rev-vdW-DF2 run on MoO2(acac)2 adsorbed on Mo(110) precovered with 9.1 CO per nm², 1.75 nm² cell, acac: acetylacetonate (remark: this method missed its lab check on clean surfaces; an adsorbed state may be short-lived) finished: change in adsorption energy from the clean surface (positive if weaker) = 2.22 eV
harmonic transition-state theory on optB88-vdW//rev-vdW-DF2 run on surface reaction SiH2I2* → SiHI2* + H* on silicon-terminated NiSi2(111) precovered with 5.2 CH2CHCH2/nm², surface cell area 1.15 nm² (remark: the same calculation in rev-vdW-DF2 missed its lab check on clean surfaces' barriers; the layer has a lower arrangement that the search missed; the surface itself rearranges; the search may have missed a lower arrangement of the layer; the barrier may be too low, as DFT didn't follow the whole path) finished: log10 of the reaction probability per collision from the gas (300 °C, if the layer doesn't block it) = -8.9
ωB97X-D3(BJ) run on gaseous W(O)Et4, name: tetraethyloxotungsten finished: Hirshfeld charge on the W atom = 0.66 e, Hirshfeld charge on the O atom = -0.32 e, least positive Hirshfeld charge on one ethyl ligand = -0.11 e, most positive Hirshfeld charge on one ethyl ligand = -0.07 e
optB88-vdW//rev-vdW-DF2 run on O3 adsorbed on Ru(0001) precovered with 1.3 chd per nm², 1.59 nm² cell, chd: 1,3-cyclohexadiene (remark: the same calculation in rev-vdW-DF2 missed its lab check on clean surfaces; includes a transfer of charge that depends on the cell, and is probably overstated; an adsorbed state may be short-lived; only a state on top of the layer, and a chemisorbed one may have been missed; it may split as it lands; the search may have missed a lower arrangement of the layer) finished: adsorption energy (negative if bound) = -0.96 eV
GGA-PBEsol run on Ti [P63/mmc], triangular 6-atom Ti islands on the (0001) surface, unreconstructed, one layer high on the crystal's own sites, 6×6 cell, one bounded by A steps (square microfacets) and one by B steps (triangular microfacets) (remark: not checked against measurements; includes the corners and the periodic images) finished: energy of the A-step island minus the B-step island's = 158 meV, energy of the A-step island minus the B-step island's (per atomic spacing of perimeter) = 15.2 meV
rev-vdW-DF2 run on carbon interstitial in the subsurface region of Al3Ti(110) (Al-terminated), C in its lowest-energy position at 2.15–5 Å depth, 1.4 atoms nm⁻² (remark: this method missed its lab check on pure metals) finished: absorption energy (C taken from gaseous CH4 minus 2 H2, negative if exothermic) = 1.36 eV, energy relative to C on the surface = -0.80 eV
r²SCAN run on B-Ta2O5, point defect Pd_Ta (remark: this charge state isn't settled) finished: Bader charge of the Pd atom (defect charge -3) = 1.21 e, Bader charge of the Pd atom (defect charge -5) = 0.39 e
transition-state theory on r2SCAN+rVV10 run on GeSe glass, reaction Ge-Se + HCl → Ge-Cl + H-Se of one molecule with one Ge-Se bond, at one Ge–Se bond taken as typical, 2.43 Å long and at 104° to the leaving atom's other bond, attacked Ge coordinated to 2 Se and 1 Ge, leaving Se to 2 Ge (remark: not checked against measurements; a learned potential made the glass; the attacked bond doesn't fully break; no tunnelling or back reaction) finished: log10 of the prefactor in s⁻¹ (including the zero-point term, 900 °C) = 13.2
B3LYP-D4/C-PCM run on the second transition state in the aqueous cleavage of the Si-H bond of Si(CH3)3-H (a cluster model of hydrogen-rich SiC or SiCO) by water, 3 further explicit waters, in pure water, direct path with no adduct; at this point: H transfer finished: Si-H distance (bond to the leaving group) = 3.712 Å, magnitude of the imaginary frequency = 1274 cm-1
HSE06-D3(BJ)//r2SCAN+rVV10 run on (100) face of β-ZrF4, ligand transfer F* + TiCl4 → Cl* + TiFCl3, which hands Cl to a top Zr atom (originally bonded to 6 F; already with 1 Cl in place of as many F), 1.54 nm² surface cell (remark: r2SCAN+rVV10 missed its lab check on barriers; a higher saddle may lie on the way; a lower path may exist) finished: activation barrier (from the adsorbed state) = 0.99 eV, transition-state energy (relative to the separated reactants) = 0.21 eV, reverse barrier (from the adsorbed products) = 0.60 eV, overall barrier (largest rise from any state to a later one, desorption included) = 1.02 eV
LAK on r2SCAN geometries run on amorphous In-Ga-Zn oxide (In:Ga:Zn = 4:1:1), O atom (bonded to 3 In; to 3 In and 1 Zn without the defect; 2.70 Å from the defect) at interstitial H (charge -1; as H on metal; nearest metals Zn at 1.6 Å, In at 2.4 Å, Ga at 2.9 Å, In at 3.0 Å and In at 3.0 Å) (remark: such values missed their lab check; a learned potential made the glass; usually not the lowest form at this charge) finished: quadrupole coupling C_Q of ¹⁷O = 3.35 MHz
HSE06 + one-dimensional multiphonon theory run on Si-I, Na_i-Au_Si, spin-polarized, total moment 0 μB at charge state 0 and 1 μB at charge state -1, not the lowest-energy structure but a metastable one at charge state 0 (remark: the spin is unsure; a lower electronic state was found; the carrier changes its orbital on the way; other routes probably dominate; such values missed their lab check badly, and real capture can be far faster) finished: direct multiphonon capture cross-section at 300 K (electron capture at charge 0) = 1.6e-19 cm², direct multiphonon capture cross-section at 150 K (electron capture at charge 0) = 3.6e-21 cm², direct multiphonon capture cross-section at 450 K (electron capture at charge 0) = 1.5e-18 cm², direct multiphonon capture coefficient at 300 K (electron capture at charge 0) = 3.4e-12 cm³/s, activation energy of the capture cross-section near 300 K (electron capture at charge 0) = 0.15 eV